DFT results

| Compound | Symmetry | Method | Result |
|---|---|---|---|
| NbNi9Sn2 | P4/mmm, tetragonal | r2SCAN | Nb 4d contribution to N(E_F) in states per eV per Nb atom 0.30; Ni 3d contribution to N(E_F) in states per eV per Ni atom 0.33; Sn 5s contribution to N(E_F) in states per eV per Sn atom 0.004; Sn 5p contribution to N(E_F) in states per eV per Sn atom 0.32 |
| VPd4Pt3 | Immm, orthorhombic | r2SCAN | V_zz at the V nucleus -1.84 ×10²¹ V/m²; EFG asymmetry (V) 0.43; unsigned quadrupole coupling constant (QCC) of V 2.31 MHz; highest-frequency V NQR line 0.487 MHz |
| TlPu(CO3)2 | C2/c, monoclinic | r2SCAN shifted to the HSE06 gap | RI (long-wavelength limit) 1.76; high-frequency relative permittivity 3.11; optical constant n at 589 nm 1.79; zero-frequency electronic birefringence Δn(0) 0.117; optical anisotropy Δn (589 nm) 0.124; Abbe number 45 |
| MnSnF4 | P-1 | HSE06 | largest absolute integrated magnetization in any Mn atomic sphere 4.26 μ_B |
| AcFeN3 | C2/m | r2SCAN shifted to the HSE06 gap | RI (long-wavelength limit) 2.82; high-frequency relative permittivity 7.94; optical constant n at 589 nm 3.55; zero-frequency electronic birefringence Δn(0) 1.126; optical anisotropy Δn (589 nm) 1.627; direct optical absorption onset E_onset at 1 μm⁻¹ 2.05 eV |
| CsBe2SbBr8 | R-3, rhombohedral | r2SCAN shifted to the HSE06 gap+SOC | direct optical absorption onset E_onset at 1 μm⁻¹ 3.24 eV; calculated onset energy in excess of the band gap E_g 0.03 eV; direct optical absorption onset E_onset at 10 μm⁻¹ 3.35 eV; direct absorption coefficient at 589 nm 0.00 per μm; theoretical maximum power conversion efficiency of a 0.5 μm thick solar cell from direct absorption 2.6 % |
| ZrGeAs | P4/nmm, tetragonal | r2SCAN | ħω_p (intraband, unscreened) 5.06 eV; minimum Drude plasma frequency over polarization directions 2.34 eV; lowest-energy plasmon 18.36 eV; solar absorptance α_s (opaque) 47 %; luminous transmittance T_lum for a 10 nm thin film 24 %; width of the photon-energy range with hyperbolic dispersion 0.08 eV |
| Ra2YPuO6 | Fm-3m, cubic | r2SCAN+U | shortest Pu–O distance 2.14 Å; shortest Y–O distance 2.25 Å; shortest Ra–O distance 3.10 Å |